Task: estimate the r2SCAN+rVV10 result for H2P2Pt (P21/c, no. 14).
Answer: lowest zone-centre optical mode frequency 71 cm⁻¹ and highest phonon frequency at Γ with the non-analytical term correction 1993 cm⁻¹

Task: estimate the r²SCAN result for CaLi2Mg3 (P6/mmm, no. 191).
Answer: ω_max(Γ) without LO-TO splitting 376 cm⁻¹, lowest optical phonon frequency 65 cm⁻¹ and Ca vibrational wavenumber (in phase with its own images) 108 cm⁻¹

Task: estimate the HSE result for FLuO3Se (P21/m, no. 11).
Answer: calculated electronic band gap 5.41 eV

Q: What does r²SCAN give for BaGa3Ge (I4mm, no. 107)?
A: The net magnetic moment μ is 0.00 μB/atom.

Q: What does r2SCAN+rVV10 give for Hg2I3Br (Cm)?
A: The density is 6.38 g/cc, the energy above the convex hull of competing phases is 5 meV atom⁻¹ and the cohesive energy of the solid is 1.60 eV per atom.

Q: What does r2SCAN+rVV10 give for S5SnSr4 (I4/m, no. 87)?
A: The net magnetic moment μ is 0.00 μB/atom.

Task: estimate the r²SCAN result for Mg(SCN)2 (P21/c).
Answer: formation energy -0.29 eV per atom

Task: estimate the HSE result for CdGeSiO5 (P21).
Answer: calculated direct band gap 4.46 eV, density 4.00 g/cc and energy above the convex hull of competing phases 95 meV atom⁻¹